Computed values

* Zr₂Ni(110)/PrB₆(111): r2SCAN+rVV10 interface separation energy 3.16 J/m^2, shortest distance across the interface 2.49 angstrom, contact potential difference -0.60 eV
* Re(0001) on BaO-ended BaSnO3(001) (cubic perovskite structure): r2SCAN+rVV10 (remark: the interface didn't stay intact; this method failed a lab check: a work of adhesion's change between two substrates) work of interfacial separation per unit area 0.85 J/m^2, W_adh (upper limit 2 × metal surface energy) 0.85 J/m^2, Young contact angle θY 137 deg
* Pt(001) on B-ended TaB2(0001) (aluminium diboride structure): r2SCAN+rVV10 (remark: this method failed its lab check) work of interfacial separation per unit area 4.43 J/m^2, W_adh (upper limit 2 × metal surface energy) 4.43 J/m^2, Young contact angle θY 39 deg
* YSb(100)/SrAgP(10-14): r2SCAN+rVV10 (remark: this method failed a lab check: work of separation) interface separation energy 0.99 J/m^2